clinopyroxene NiCaGe$_2$O$_6$; HSE06; formation enthalpy: -2.03 eV/atom
Er2Al [Pnma]; r²SCAN; formation enthalpy: -0.35 eV/atom
Mg2SeS [P-4m2]; r²SCAN; formation enthalpy: -1.55 eV/atom
Mg3BN3 [P63/mmc]; r2SCANh; formation enthalpy: -1.04 eV/atom
In$_3$ZnLa [I4mm]; r2SCAN+rVV10; formation enthalpy: -0.47 eV/atom
Ni$_2$Co$_2$MgY [Imm2]; r2SCAN+rVV10; formation enthalpy: -0.18 eV/atom
InMg$_2$SbN$_4$ [Pc]; r2SCAN+rVV10; formation enthalpy: -0.49 eV/atom
Magnéli phase trivanadium pentoxide [P2/c]; r2SCAN+U; formation enthalpy: -2.52 eV/atom [expt.: formation enthalpy = -462 kcal/mol, or -2.5 eV/atom (298 K)]
Au$_{16}$Y$_{15}$Sb [Fm-3m]; r²SCAN; formation enthalpy: -0.90 eV/atom
Hf$_2$N (dihafnium nitride) [P-3m1]; r2SCAN+rVV10; formation enthalpy: -1.42 eV/atom
MgZnSnO4 [P4122]; r²SCAN; formation enthalpy: -2.15 eV/atom
CdSmCsSe$_3$ [Cmcm]; r2SCAN+rVV10; formation enthalpy: -1.61 eV/atom
TaSn$_{16}$Ca$_7$O$_{32}$ [P1]; r2SCANh; formation enthalpy: -2.01 eV/atom
Ba4CaCuSi8B4O28 [Fmm2]; PBE0; formation enthalpy: -2.89 eV/atom
SnMg$_3$Cs$_2$P$_4$ [Ibam]; r2SCAN+rVV10; formation enthalpy: -0.71 eV/atom
Al$_{18}$In$_{17}$MnP$_{36}$ [Pm]; r2SCANh; formation enthalpy: -0.56 eV/atom
Ni5Pt2 [C2/m]; r²SCAN; formation enthalpy: -0.08 eV/atom
CuAl2-type iron distannide; PBEsol; formation enthalpy: -0.04 eV/atom
SnHgCuAgTe$_4$ [I-4]; r2SCAN+rVV10; formation enthalpy: -0.15 eV/atom
Ni$_{31}$Fe [I4/mmm]; r²SCAN; formation enthalpy: -0.01 eV/atom
scheelite-type lutetium vanadate [I4$_1$/a]; r2SCAN+rVV10; formation enthalpy: -3.29 eV/atom
Mn$_7$BeBa$_{16}$I$_{48}$ [P-1]; r2SCAN+U+rVV10; formation enthalpy: -1.65 eV/atom
CuAlSeS [I212121]; r²SCAN; formation enthalpy: -0.86 eV/atom
Ni$_3$BaAs$_2$ [C2/m]; r²SCAN; formation enthalpy: -0.59 eV/atom